First-principles data

With r2SCAN+rVV10, we obtain for a loss peak (mostly the antisymmetric deformation of CH3 bonded to Si) in the infrared difference spectrum (after less before, reacting groups only, field normal to the surface, 20 cm-1 line width) of the step O-SiMe3* + TiCl4 → O-TiCl3* + SiMe3Cl (earlier: SiMe3(NMe2) binds at O-H and loses NMe2 as HNMe2) on hydroxylated α-Al2O3(0001) surface with 15.3 bridging OH groups per nm² (simulation cell of 1.4 nm²) (remark: not checked against measurements; the product may have lower forms) an IIR lost per cell (one line of equal height) of 9.1 km/mol.
With r2SCAN+rVV10, we obtain for a loss peak (mostly the umbrella of CH3 bonded to Si) in the infrared difference spectrum (after less before, reacting groups only, field normal to the surface, 20 cm-1 line width) of the step O-SiMe3* + [AlMe2(OiPr)]2 → O-Al2Me3(OiPr)2* + SiMe4 (earlier: SiMe3(NMe2) binds at O-H and loses NMe2 as HNMe2) on α-cristobalite SiO2(101) with 4.9 single silanols per nm² (1.6 nm² cell) (remark: not checked against measurements; the product may have lower forms) an IIR lost per cell (one line of equal height) of 16 km/mol.
Calculations on a loss peak (mostly the Si-H stretch of SiH bonded to two Ge and Si) in the infrared difference spectrum (after less before, reacting groups only, field normal to the surface, 20 cm-1 line width) of the step H* + H* → H2(g) (at the two atoms of one dimer (Si-H and Si-H)) on otherwise clean Si0.25Ge0.75(001)-2×1 (simulation cell of 2.5 nm²) with r2SCAN+rVV10 (remark: not checked against measurements; the product may have lower forms) yield an IIR lost per cell (one line of equal height) of 27 km/mol.
Calculations on a loss peak (mostly the N-H stretch of NH bonded to two Si) in the infrared difference spectrum (after less before, reacting groups only, field normal to the surface, 20 cm-1 line width) of the step N-HfCl(NH2)2* + NH3 → N-Hf(NH2)3* + HCl (earlier: HfCl4 binds at N-H and loses Cl as HCl, then NH3 replaces the grafted group's Cl with NH2, releasing HCl (twice)) on β-Si3N4(0001) with surface densities of 6.0 nm⁻² for NH2 and 6.0 nm⁻² for NH (simulation cell of 1.5 nm²) with r2SCAN+rVV10 (remark: not checked against measurements; the product may have lower forms) yield an IIR lost per cell (one line of equal height) of 20 km/mol.
With r2SCAN+rVV10, we obtain for a loss peak (mostly the Si-H stretch of SiH bonded to three Ru) in the infrared difference spectrum (after less before, reacting groups only, field normal to the surface, 20 cm-1 line width) of the step Cl* + SiH3* → SiH3Cl (earlier: SiH3Cl dissociates at its bond to Cl) on bare Ru(0001) (1.0 nm² cell) (remark: not checked against measurements; the product may have lower forms) an IIR lost per cell (one line of equal height) of 27 km/mol.
Calculations on a loss peak (mostly the O-H stretch of hydrogen-bonded OH bonded to two Hf) in the infrared difference spectrum (after less before, reacting groups only, field normal to the surface, 20 cm-1 line width) of the step O-H* + MoF6 → O-MoF5* + HF on (-111) facet of monoclinic HfO2 hydroxylated to 2.3 terminal and 2.3 bridging OH sites per nm² (simulation cell of 1.3 nm²) with r2SCAN+rVV10 (remark: not checked against measurements; other bonds also changed, which the equation doesn't show; the product may have lower forms) yield an IIR lost per cell (one line of equal height) of 75 km/mol.
With r2SCAN+rVV10, we obtain for a loss peak (mostly the Si-H stretch of SiH bonded to Ge and two Si) in the infrared difference spectrum (after less before, reacting groups only, field normal to the surface, 20 cm-1 line width) of the step SiHCl3(g) → SiHCl2* + Cl* (at two bonded surface atoms (bare Ge and bare Ge)) on otherwise H-covered Si(110) (1.3 nm² cell) (remark: not checked against measurements; the product may have lower forms) an IIR lost per cell (one line of equal height) of 11 km/mol.